Calculated properties

DFT (r2SCAN) predicts that TiNbSnC (P-3m1) has a magnitude of the Nb quadrupole coupling constant of 17.5 MHz, a highest ν_NQR(Nb) of 2.92 MHz, a principal component of the electric field gradient at the tin site of -27.7 ×10²¹ V/m² and an asymmetry parameter of the electric field gradient at Sn of 0.00.
r²SCAN+U gives PbVO(PO₄) (P1̄, triclinic) a mean V spin moment together with the spin it induces in its surroundings of 2 μ_B.
DFT (r2SCAN) gives Li2PaTiS4 (P2/m) an E_form of -1.69 eV/atom.
DFT (r2SCAN) predicts that ScCu₂Ga₃ (Immm, orthorhombic) has a volume of 15.6 A^3/atom.